Simulation summary

With r²SCAN, we obtain for CuPt-type InGaP₂ a volume of 23.0 Å³/atom.

With rev-vdW-DF2, we obtain for WMo3O12 (Pm) (+3% biaxial strain in the (001) plane) a longest distance from Mo to its first shell of neighbours of 2.252 Å and a strain normal to the (001) plane of -4.175 %.